r2SCAN meta-GGA predicts that Zn substituting for Ag (site 3 of 3) in Ag3Sb in Pmm2 (4.17% Zn) has an a of 3.287 Å, a unit-cell edge length b of 4.651 Å, a unit-cell parameter c of 5.146 Å, a mean distance between the dopant and its 12 nearest neighbours of 3.002 Å and a change in average atomic volume of -0.119 %.
DFT (PBEsol) predicts that Zn3CdO4 in P3m1, No. 156 has an a of 3.291 Å, a unit-cell parameter c of 10.87 Å, a mass per unit volume of 6.065 g/cm³, a mean nearest-neighbour (NN) spacing of 1.984 Å and a shortest interatomic distance of 1.942 Å.
r2SCAN meta-GGA gives a Zn dopant on an Al site (site 1 of 2) in Al5InN6 in P31m, No. 157 (1 in 15) an a of 5.529 Å, a unit-cell parameter c of 5.090 Å, a mean distance between the dopant and its 4 nearest neighbours of 2.046 Å and a change in average atomic volume of 0.922 %.
DFT (PBEsol) predicts that a C dopant on a N site (next to 6 Y) in AlY3N4 in R-3m, No. 166 (1 in 16) has an a of 3.330 Å, a unit-cell parameter c of 32.26 Å, a mean distance between the dopant and its 6 nearest neighbours of 2.426 Å and a change in average atomic volume of 0.737 %.
DFT (PBEsol) gives NbTiO4 in Cmmm, No. 65 an a of 6.623 Å, a unit-cell edge length b of 6.760 Å, a unit-cell parameter c of 2.954 Å, a mass per unit volume of 5.142 g/cm³, a mean nearest-neighbour (NN) spacing of 1.982 Å and a shortest interatomic distance of 1.968 Å.
r2SCAN meta-GGA gives a Bi dopant on a Ti site in columbite TiO2 (1 in 8) an a of 4.621 Å, a unit-cell edge length b of 5.603 Å, a unit-cell parameter c of 4.993 Å, a mean distance between the dopant and its 6 nearest neighbours of 2.184 Å and a change in average atomic volume of 4.947 %.
DFT (PBE) predicts that δ′-NbN in P63/mmc, No. 194 has an a of 2.985 Å, a unit-cell parameter c of 5.571 Å, a mass per unit volume of 8.261 g/cm³, a mean nearest-neighbour (NN) spacing of 2.216 Å and a shortest interatomic distance of 2.216 Å. In experiments on NbN (P63/mmc), a = 2.968, c = 5.548 Å (hexagonal). In experiments on NbN (hexagonal), the density is 8.4 g/cm³.
rev-vdW-DF2 predicts that a Co dopant on a Fe site in NbFeSe4 in P-6m2, No. 187 (1 in 4) has an a of 3.398 Å, a unit-cell parameter c of 12.16 Å, a mean distance between the dopant and its 6 nearest neighbours of 2.401 Å and a change in average atomic volume of -0.018 %.
DFT (PBEsol) predicts that Cd substituting for Ga in MgSc2Ga2 in P4/mbm (25% Cd) has an a of 7.409 Å and a mean distance between the dopant and its 9 nearest neighbours of 2.908 Å.
DFT (PBEsol) predicts that a Cr dopant on a Mn site in GaNiMn in P63/mmc, No. 194 (1 in 12) has an a of 4.074 Å, a unit-cell parameter c of 5.064 Å, a mean distance between the dopant and its 14 nearest neighbours of 2.648 Å and a change in average atomic volume of 0.039 %.
r²SCAN+D3(BJ) predicts that a Pb dopant on a Ga site in GaIn3Se3S in P3m1, No. 156 (1 in 4) has an a of 3.960 Å, a unit-cell parameter c of 16.63 Å, a mean distance between the dopant and its 4 nearest neighbours of 2.834 Å and a change in average atomic volume of 2.452 %.
PBE+D3(BJ) gives InNbSe2Te2 in P2/m an a of 6.116 Å, a unit-cell edge length b of 3.672 Å and a unit-cell parameter c of 6.980 Å.